Calculations on substitutional Mo on the vanadium site in V-Rh compound VRh3 (Pm-3m) (1 in 8) with r²SCAN yield a DOS within ~0.4 eV of E_F of 0.686 states/eV per atom.
With r²SCAN, we obtain for substitutional Ga on the Al site in ordered Hf0.5Ti0.5Pd2Al (P-6m2) (1 in 8) a DOS within ~0.4 eV of E_F of 0.558 states/eV per atom.
With TM, we obtain for the titanium aluminum niobium carbide TiAlNb2C4 (P-1) a DOS within ~0.4 eV of E_F of 0.221 states/eV per atom.
Calculations on Hf3S4Te2 (C2/m) with HISS (remark: doubtful: the average over energy may be far from the value at the Fermi level itself, and can even change the other way) yield a DOS within ~0.4 eV of E_F of 0.049 states/eV per atom.
With WC, we obtain for Ag substituting for Fe in fcc Fe (Fm-3m) (1 in 27) a DOS within ~0.4 eV of E_F of 1.263 states/eV per atom, a spin polarization near the Fermi level of -51.40 %, a M_tot per cell of 67.89 μ_B and a maximum local spin moment of 2.659 μ_B.
With r²SCAN+D3(BJ)+SOC, we obtain for a neutral Mo-on-vanadium antisite in vanadium molybdenum gallium carbide VMo3Ga2C2 (P3m1) (32-atom cell) a DOS within ~0.4 eV of E_F of 0.555 states/eV per atom.
Calculations on a neutral O-site vacancy (next to 1 Nb) in vanadium niobium molybdenum oxide VNbMo2O10 (P4mm) (28-atom cell) with LDA yield a DOS within ~0.4 eV of E_F of 0.408 states/eV per atom, a spin polarization near the Fermi level of -1.96 %, a M_tot per cell of 0.496 μ_B and a maximum local spin moment of 0.308 μ_B.
Calculations on the Co-Ga-Al compound CoGa4Al (I4/mcm) with HSE yield a DOS within ~0.4 eV of E_F of 0.280 states/eV per atom.
With TM, we obtain for Ti4V2C3N3 (P3m1) a DOS within ~0.4 eV of E_F of 0.435 states/eV per atom.
With r²SCAN, we obtain for substitutional In on the Ir site (site 2 of 2) in Zr2CrIr2CuAl2 (P-4m2) (1 in 8) a DOS within ~0.4 eV of E_F of 0.374 states/eV per atom, a spin polarization near the Fermi level of 31.51 %, a M_tot per cell of 9.872 μ_B and a maximum local spin moment of 3.546 μ_B.
With MS0, we obtain for ordered ZrNbFe2As0.5P1.5 (Pm) a DOS within ~0.4 eV of E_F of 0.588 states/eV per atom.
With r²SCAN+rVV10, we obtain for a neutral Ir-site vacancy in Fe-Ir-Ga compound Fe6IrGa (R-3m) (32-atom cell) a DOS within ~0.4 eV of E_F of 0.470 states/eV per atom, a spin polarization near the Fermi level of -22.25 %, a M_tot per cell of 67.61 μ_B and a maximum local spin moment of 3.088 μ_B.